Computed values

Q: What does rev-vdW-DF2 give for an ordered monolayer of the phosphonic acid C6H7O3P (R-PO(OH)2 → RPO3* + H2, R = phenyl) on clean RuAl(110) surface (coverage 3.99 molecules nm⁻², 2 per surface cell) (remark: this kind of calculation missed its lab check; r2SCAN+rVV10's magnetism here may be an artefact)?
A: The z_max(molecules) − z_max(uncoated surface), excluding H atoms is 6.9 Å.

Task: estimate the rev-vdW-DF2 result for an ordered monolayer of the phosphonic acid C12H27O3P (R-PO(OH)2 → RPO3* + H2, R = dodecyl) on bare (111)-oriented nickel surface (coverage 3.21 molecules nm⁻², 1 per surface cell) (remark: this kind of calculation missed its lab check).
Answer: z_max(molecules) − z_max(uncoated surface), excluding H atoms 11.5 Å

Task: estimate the rev-vdW-DF2 result for an ordered monolayer of the thiol C12H10S (R-SH → RS* + H*, R = biphenyl-4-yl, H* on a surface anion) on clean GaN(10-10) surface (coverage 4.06 molecules nm⁻², 2 per surface cell) (remark: this kind of calculation missed its lab check).
Answer: z_max(molecules) − z_max(uncoated surface), excluding H atoms 9.2 Å

Task: estimate the rev-vdW-DF2 result for an ordered monolayer of the amine C18H39N (R-NH2 → RNH2*, R = octadecyl) on bare (111)-oriented rhodium surface (coverage 5.36 molecules nm⁻², 1 per surface cell) (remark: this kind of calculation missed its lab check).
Answer: z_max(molecules) − z_max(uncoated surface), excluding H atoms 25.0 Å

Q: What does rev-vdW-DF2 give for an ordered monolayer of the alcohol C10H5F17O (R-OH → RO* + ½ H2, R = 1H,1H,2H,2H-perfluorodecyl) on bare W(110) (2.36 molecules per nm², 1 per cell) (remark: this kind of calculation missed its lab check)?
A: The z_max(molecules) − z_max(uncoated surface), excluding H atoms is 10.4 Å.

Task: estimate the rev-vdW-DF2 result for an ordered monolayer of the thiol C6H6S (R-SH → RS* + H*, R = phenyl, H* on a surface anion) on clean AlN(10-10) surface (coverage 3.24 molecules nm⁻², 1 per surface cell) (remark: this kind of calculation missed its lab check).
Answer: z_max(molecules) − z_max(uncoated surface), excluding H atoms 4.8 Å

Q: What does rev-vdW-DF2 give for an ordered monolayer of the thiol C7H8S (R-SH → RS* + H*, R = benzyl, H* on a surface anion) on bare TiO2(110) in the rutile structure (coverage 3.49 molecules nm⁻², 2 per surface cell) (remark: this kind of calculation missed its lab check; sensitive to the slab's thickness; protons moved, so the layer isn't quite the equation's product)?
A: The z_max(molecules) − z_max(uncoated surface), excluding H atoms is 5.5 Å.

Task: estimate the rev-vdW-DF2 result for an ordered monolayer of the phosphonic acid C6H6F9O3P (R-PO(OH)2 → RPO3H* + ½ H2, R = 1H,1H,2H,2H-perfluorohexyl) on clean TiN(100) surface (coverage 2.8 molecules nm⁻², 1 per surface cell) (remark: this kind of calculation missed its lab check).
Answer: z_max(molecules) − z_max(uncoated surface), excluding H atoms 8.9 Å

Q: What does rev-vdW-DF2 give for an ordered monolayer of the amine C6H7N (R-NH2 → RNH2*, R = phenyl) on pristine (10-10) surface of wurtzite ZnO (coverage 2.98 molecules nm⁻², 1 per surface cell) (remark: this kind of calculation missed its lab check)?
A: The z_max(molecules) − z_max(uncoated surface), excluding H atoms is 4.3 Å.

Q: What does rev-vdW-DF2 give for an ordered monolayer of the phosphonic acid C6H7O3P (R-PO(OH)2 → RPO3H* + H*, R = phenyl, H* on a surface anion) on bare α-Al2O3(1-102) (4.11 molecules per nm², 2 per cell) (remark: this kind of calculation missed its lab check; protons moved, so the layer isn't quite the equation's product)?
A: The z_max(molecules) − z_max(uncoated surface), excluding H atoms is 6.3 Å.

Q: What does rev-vdW-DF2 give for an ordered monolayer of the alcohol C8H18O (R-OH → RO* + H*, R = octyl, H* on a surface anion) on bare monoclinic ZrO2(-111) substrate (coverage 2.25 molecules nm⁻², 1 per surface cell) (remark: this kind of calculation missed its lab check)?
A: The z_max(molecules) − z_max(uncoated surface), excluding H atoms is 4.3 Å.